compound  symmetry  system  functional  remark  result
ZnPd₅CoS₂  #119  -  GGA-PBEsol  -  bulk modulus 166 GPa
InNbWN4  P3  -  r²SCAN  -  density 6.52 g/cm³; energy above competing phases 113 meV/atom; cohesive energy 5.66 eV/atom; states at Fermi level 0.25 per eV per atom
Pb₄S₃F₂  #166  -  HSE06 with spin-orbit coupling  -  inversion energy by HSE06 (negative if inverted) -0.21 eV
AlPtZrLi  #216  -  HSE06  -  computed band gap 1.8 eV
CuPd₂Ni  #139  -  r²SCAN  -  largest atomic moment 1.02 μB; magnetisation 0.31 T; size of the spin polarisation at Fermi level 50 %; lead of parallel spins over the best other order 38 meV per magnetic atom
Mo₂Hf₄La  #12  -  r²SCAN  -  net moment 0.0 μB/atom
CdNa₄O₃  #2  -  GW (G0W0 from HSE06)  -  computed band gap 3.9 eV
Sn₃Mn  #2  -  r²SCAN  -  density 7.05 g/cm³; energy above competing phases 127 meV/atom; cohesive energy 3.15 eV/atom; states at Fermi level 0.48 per eV per atom
Th₅NiN₄(111) surface  #63  spin-paired calculation  r²SCAN  -  work function 2.6 eV
Cu3Si4CO12F2  P-1  -  r²SCAN+U+rVV10  the magnetic order is undecided  largest atomic moment 0.76 μB; magnetisation 0.13 T; lead of parallel spins over the best other order 0.0 meV per magnetic atom
Ru₃FeMg₃Sb₂TeO₂₀  #35  -  r²SCAN  -  gain of the lowest order found, collinear or not, over the try's own 0.0 meV per magnetic atom; gain of a non-collinear order with the crystal held 0.0 meV per magnetic atom; gain of a non-collinear order over the lowest collinear one 0.0 meV per magnetic atom; gain of a non-coplanar order over the lowest flat or collinear one 0.0 meV per magnetic atom; lead of the lowest order, collinear or not, over parallel spins 0.0 meV per magnetic atom; magnetisation with spins free to turn 0.12 T
WNiCu₂S₅  #143  -  r²SCAN+rVV10  -  density 5.71 g/cm³; states at Fermi level 0.34 per eV per atom
Mo₃ZnO₇  #146  -  HSE06  -  computed least direct gap 1.89 eV
Fe3Ga2Ge  P6/mmm  -  r²SCAN  -  volume 15 Å³/atom
Rh₇MnSc₈  #221  double counting: fixed, bands: r2scan, kelvin: 600  r²SCAN+DMFT at 600 K with a fixed double counting  -  magnetic ions' share of the states at the poorer edge of the gap by DMFT, taken as 0 if there is no gap or a wide band sets it 0.00 %
Al₂ZnSiN₄  #7  -  r²SCAN  -  computed least direct gap 4.16 eV
Rh₂AlFeO₆  #187  -  r²SCAN+U  -  largest atomic moment 3.66 μB; magnetisation 0.00 T; lead of parallel spins over the best other order -300 meV per magnetic atom
Al₂Ti₆N  #139  -  r²SCAN  -  shear modulus 51 GPa; Young's modulus 137 GPa
CoMnGe₂  #194  -  r²SCAN  -  density 7.79 g/cm³; energy above competing phases 220 meV/atom; cohesive energy 3.89 eV/atom; states at Fermi level 0.52 per eV per atom
SnRu₃NbSb₃(21-31) surface  #146  -  r²SCAN+rVV10  -  surface energy 1.1 J/m2
CoPd₂Sb  #139  double counting: fixed, bands: r2scan, kelvin: 600  r²SCAN+DMFT at 600 K with a fixed double counting, paramagnetic  -  paramagnet's gap by DMFT 0.0 eV
TiWFe3Be  P63mc  -  r²SCAN  -  density 9.39 g/cm³; energy above competing phases 111 meV/atom; cohesive energy 5.15 eV/atom; states at Fermi level 0.75 per eV per atom
IrOsTa  #65  -  r²SCAN  -  volume 15 Å³/atom
Fe6In7GaO21  P21/m  -  r²SCAN+U  -  density 6.22 g/cm³; energy above competing phases 10 meV/atom
Ni₂Cu₂O₅  #12  -  r²SCAN+U  -  volume 10 Å³/atom
Li₂Cr₂B₄O₁₂H₃  #1  -  r²SCANh  -  computed band gap 1.6 eV
MoZrAlS₅  #160  -  r²SCAN+rVV10  the magnetic order is undecided  net moment 0.0 μB/atom
SnGaSb(10-10) surface  #186  -  r²SCAN+rVV10  -  work function 4.4 eV
CO₂-III  #64  -  optB86b-vdW  -  net moment 0.0 μB/atom
Co2Mn3SiO10(OH)2  P2/m  -  r²SCAN+rVV10  -  largest atomic moment 2.36 μB; magnetisation 0.00 T; lead of parallel spins over the best other order -48 meV per magnetic atom
MnFe2O4  Cmcm  (130) surface  r²SCAN+U  -  surface energy 1.1 J/m2
NaCuMnGeO4  I-4  -  r²SCAN+U  -  density 4.47 g/cm³; energy above competing phases 80 meV/atom